Calculated properties

Sr2OTe (P4/nmm) (at 6 GPa) was studied in DFT-HSE06, where its calculated bandgap energy equals 2.58 eV.

Within vdW-DF-cx, tetragonal Cs3GaF6 (cesium gallium fluoride) (#139) is found to have a calculated bandgap energy of 5.68 eV.

Within DFT-r2SCAN, fluorite-type PtAl2 (Fm-3m) (+2% uniaxial strain along [111], other dimensions held) is found to have a calculated bandgap energy of 0.00 eV. In the lab, unstrained PtAl2 (Fm-3m) shows a band gap of 0 eV (a metal, no gap).

Within r2SCAN+SOC, Ta3VC2P2 (P-3m1) is found to have a calculated bandgap energy of 0.00 eV.

Within DFT-r2SCAN, rhombohedral Rb2KAg3Sb2 (rubidium potassium silver antimonide) (#166) (+2% (10-10) biaxial strain) is found to have a calculated bandgap energy of 1.60 eV.

Within GLLB-SC, tetragonal MgBeGe2P4 (#82) (cell parameters taken from MgBeSi2P4) is found to have a calculated bandgap energy of 1.93 eV.

stannite Cu2ZnGeS4 (#121) (+3% [001] uniaxial strain, lateral dimensions fixed) was studied in DFT-HSE06, where its calculated bandgap energy equals 1.70 eV. Measurements on unstrained Cu2ZnGeS4 (stannite, I-42m) find a band gap of 2.25 eV (300 K, direct).

trigonal Fe3CoPdCu intermetallic (#156) was studied in DFT (LDA), where its calculated bandgap energy equals 0.00 eV.

orthorhombic ordered Ge1.5Si1.5C2 (#44) (shear strain of +2.25% between the [010] and [100] directions) was studied in GFN1-xTB (tight binding), where its calculated bandgap energy equals 0.00 eV.

NiTa2O6 (P42/mnm) was studied in PBE0, where its calculated bandgap energy equals 5.05 eV.

Within DD-PBE0, tetragonal NbVO5 (niobium vanadium oxide) (#129) is found to have a calculated bandgap energy of 3.19 eV.

hexagonal La5As3 (lanthanum arsenide) (#193) was studied in DFT (LDA), where its calculated bandgap energy equals 0.00 eV.

orthorhombic Pb2SnHf3O9 (lead tin hafnium oxide) (#65) was studied in WC, where its calculated bandgap energy equals 2.08 eV.

trigonal Na2BePbP2 (sodium beryllium lead phosphide) (#156) was studied in B1WC, where its calculated bandgap energy equals 1.05 eV.

Within B3PW91, Pb4H6Cl10Si4 (P-1) (-3.6% uniaxial strain along [100]) is found to have a calculated bandgap energy of 3.30 eV.

Within DFT-HSE06, InAl2B2As5 (P1) (P1 order with 63% unlike pairs) is found to have a calculated bandgap energy of 1.23 eV.

Within DFT-PBEsol, tetragonal Ti2CrMo intermetallic (#123) (cell parameters taken from V2CrMo) is found to have a calculated bandgap energy of 0.00 eV.

tetragonal PtTi4Al5 intermetallic (#83) (+2.4% [001] uniaxial strain, lateral dimensions fixed) was studied in DFT-HSE06, where its calculated bandgap energy equals 0.00 eV.

Within DFT-HSE06, tetragonal Cs2PbF2Cl4 (#139) is found to have a calculated bandgap energy of 3.33 eV.

Within HISS, Ni12AlP3 (P4/mmm) (at 6 GPa) is found to have a calculated bandgap energy of 0.00 eV.

ThCr2Si2-type BaRh2As2 (I4/mmm) was studied in DFT-PBEsol, where its calculated bandgap energy equals 0.00 eV.

trigonal HfTi3Si2C6 (#156) (+0.8% strain applied along the [11-20] axis) was studied in PBEsol+DMFT, where its calculated bandgap energy equals 0.82 eV.

Within DFT-HSE06, monoclinic TlInSe (thallium indium selenide) (#12) (+1.5% (001) biaxial strain) is found to have a calculated bandgap energy of 0.00 eV.

Within DFT-HSE06, tetragonal CaCu4Sb2 (calcium copper antimonide) (#136) is found to have a calculated bandgap energy of 0.00 eV.

tetragonal YCu2Sn2 intermetallic (#129) (+2% (001) biaxial strain) was studied in DFT-HSE06, where its calculated bandgap energy equals 0.00 eV.

tetragonal Sc2VAsO8 (#82) (+1% strain applied along the [001] axis) was studied in DSH, where its calculated bandgap energy equals 5.37 eV.

Within DFT (LDA), Co2Ni3Si10 (Immm) (+2.4% biaxial strain in the (001) plane, other dimensions held) is found to have a calculated bandgap energy of 0.00 eV.

Within GW (G₀W₀@r2SCAN), orthorhombic ZrSi3O8 (#65) is found to have a calculated bandgap energy of 5.34 eV.

Within HSE06@PBE, tetragonal Li2CN2 (#139) (+1% biaxial strain in (001), no Poisson relaxation) is found to have a calculated bandgap energy of 4.80 eV.

monoclinic C7H7NO2S4 (#14) was studied in DFT (LDA), where its calculated bandgap energy equals 1.31 eV.

Within TM, tetragonal ReCr8 intermetallic (#139) is found to have a calculated bandgap energy of 0.00 eV.

α-KrF2 (I4/mmm) (at 1 GPa) was studied in r2SCAN+D3(BJ), where its calculated bandgap energy equals 3.44 eV.